Task: estimate the r2SCAN result for PtCuAl₄ (space group Cmmm, No. 65) (at 12 GPa).
Answer: calculated band gap 0.00 eV